DFT results

[DFT (r2SCAN)] hexagonal tricobalt nitride: average DOS within approximately ±0.4 eV of the Fermi level = 0.998 states/eV per atom, spin polarisation near the Fermi level = -66.61 %, largest on-site spin moment = 1.312 μ_B
[DFT-PBEsol] Pd-Al compound Pd5Al6 [C2/m, monoclinic], aluminum-site zinc (ZnAl) (12-fold site), site fraction 1/30: average DOS within approximately ±0.4 eV of the Fermi level = 0.324 states/eV per atom
[HISS] L12 TiRh3: average DOS within approximately ±0.4 eV of the Fermi level = 0.510 states/eV per atom
[DFT (r2SCAN)] Zr-Pt-Ag compound ZrPt6Ag [P4/mmm, tetragonal]: average DOS within approximately ±0.4 eV of the Fermi level = 0.755 states/eV per atom
[HISS+SOC] lanthanum monosilicide [Cmcm, orthorhombic]: average DOS within approximately ±0.4 eV of the Fermi level = 0.547 states/eV per atom
[r2SCAN+rVV10] Ti-Ta-Co-Pt compound TiTaCo4Pt2 [Pmm2, orthorhombic] (remark: doubtful): average DOS within approximately ±0.4 eV of the Fermi level = 0.474 states/eV per atom, spin polarisation near the Fermi level = -73.17 %, largest on-site spin moment = 1.392 μ_B
[hybrid DFT (HSE06)] HfZrCGe [P-6m2, hexagonal], neutral vacancy on the carbon sublattice (VC), 32-atom supercell: average DOS within approximately ±0.4 eV of the Fermi level = 0.357 states/eV per atom
[r2SCAN+SOC] Ta4NbMo3 [Pmmm], neutral Mo-on-Ta antisite (next to 4 Mo and 4 Nb), 32-atom cell: average DOS within approximately ±0.4 eV of the Fermi level = 0.856 states/eV per atom
[r2SCAN+SOC] platinum boride (Pt2B) [P63/mmc, hexagonal], boron-site selenium (SeB), site fraction 1/8: average DOS within approximately ±0.4 eV of the Fermi level = 0.437 states/eV per atom
[DFT (r2SCAN)] titanium aluminum niobium carbide (TiAlNb2C4) [P-1, triclinic]: average DOS within approximately ±0.4 eV of the Fermi level = 0.205 states/eV per atom
[DFT-PBEsol] Pt-Ag compound PtAg4 [R-3m, rhombohedral]: average DOS within approximately ±0.4 eV of the Fermi level = 0.324 states/eV per atom
[SG4] Sn6GeSi5 [Pm, monoclinic], silicon-site aluminum (AlSi) (site 3 of 5), site fraction 1/10: average DOS within approximately ±0.4 eV of the Fermi level = 0.169 states/eV per atom